First-principles data

La2ScAlO6 in #12 was studied in r2SCAN meta-GGA, where its volume equals 12 Å³ per atom.